DFT results

PBE predicts that rhombohedral PdHfO3 [R-3] (+1% uniaxial deformation along [0001]) has an electronic density of states near the Fermi level (within about 0.2 eV) of 1.074 states/eV per atom, a strain-induced change in total energy of 0.457 meV/atom and a uniaxial stress (tension positive) of 1.149 GPa. r2SCAN predicts that hcp Cu [P6_3/mmc] has an electronic density of states near the Fermi level (within about 0.2 eV) of 0.311 states/eV per atom. WC predicts that a nanosheet of AgGaSeTe (cell parameters taken from InGaSeTe) has an electronic density of states near the Fermi level (within about 0.2 eV) of 0.669 states/eV per atom. PBE gives cubic SrCaZrFeO6 [F-43m] an electronic density of states near the Fermi level (within about 0.2 eV) of 0.358 states/eV per atom, an electron spin polarization in an energy window around E_F of -100 % and a largest local spin magnetic moment μ_spin of 1.679 μ_B. r2SCAN gives FePt2Ni [P4/mmm] an electronic density of states near the Fermi level (within about 0.2 eV) of 0.555 states/eV per atom, an electron spin polarization in an energy window around E_F of -50.88 % and a largest local spin magnetic moment μ_spin of 3.449 μ_B. PW91 predicts that trigonal MnFePd [P3m1] (remark: not the ground state) has an electronic density of states near the Fermi level (within about 0.2 eV) of 0.888 states/eV per atom, a mean carrier speed at the Fermi energy of 3.116 10⁵ m/s, an electron spin polarization in an energy window around E_F of -6.32 % and a largest local spin magnetic moment μ_spin of 3.137 μ_B. MS2 gives Pd (-1% equibiaxial strain in (001)) an electronic density of states near the Fermi level (within about 0.2 eV) of 1.906 states/eV per atom and a mean carrier speed at the Fermi energy of 3.149 10⁵ m/s. PBEsol predicts that trigonal Mo6O [P-31m] has an electronic density of states near the Fermi level (within about 0.2 eV) of 0.881 states/eV per atom. r2SCAN predicts that monoclinic ScVMo2 [P2/m] has an electronic density of states near the Fermi level (within about 0.2 eV) of 0.921 states/eV per atom and a mean carrier speed at the Fermi energy of 4.000 10⁵ m/s. PBE gives TaPbSe2 [P-6m2] an electronic density of states near the Fermi level (within about 0.2 eV) of 0.414 states/eV per atom and a mean carrier speed at the Fermi energy of 5.080 10⁵ m/s. PBEsol predicts that tetragonal Cu2Co2N [P4/mmm] has an electronic density of states near the Fermi level (within about 0.2 eV) of 1.204 states/eV per atom, an electron spin polarization in an energy window around E_F of -81.41 % and a largest local spin magnetic moment μ_spin of 1.658 μ_B. r2SCAN+D3(BJ) gives cubic Li2AuGe [F-43m] an electronic density of states near the Fermi level (within about 0.2 eV) of 0.246 states/eV per atom and a mean carrier speed at the Fermi energy of 10.13 10⁵ m/s. PBE gives Pb2RuTiO6 [I4/m] an electronic density of states near the Fermi level (within about 0.2 eV) of 0.275 states/eV per atom, an electron spin polarization in an energy window around E_F of -72.65 % and a largest local spin magnetic moment μ_spin of 1.346 μ_B. PBE gives orthorhombic MoRu3 [Imm2] (+0.75% uniaxial deformation along [001]) an electronic density of states near the Fermi level (within about 0.2 eV) of 0.854 states/eV per atom and a mean carrier speed at the Fermi energy of 4.927 10⁵ m/s. r2SCAN gives CoAg [R-3m] an electronic density of states near the Fermi level (within about 0.2 eV) of 0.522 states/eV per atom, a mean carrier speed at the Fermi energy of 5.496 10⁵ m/s, an electron spin polarization in an energy window around E_F of -52.29 % and a largest local spin magnetic moment μ_spin of 2.019 μ_B. PBE predicts that trigonal Cs2TiWBr6 [P-3m1] (remark: doubtful) has an electronic density of states near the Fermi level (within about 0.2 eV) of 0.310 states/eV per atom.